PBEsol on HSE06 geometries predicts that W_{i} in cubic GaAs (charge +1, spin 1/2, about C3v symmetry, nucleus: As with 4 Ga at 2.46 to 2.50 Å and 1 W at 2.89 Å, 2.89 Å from the atom with the most spin, mean of 3 alike) has a quadrupole coupling constant e²qQ/h of ⁷⁵As of 66.7 MHz and a net spin within the atom's Voronoi cell of 0.004 electrons.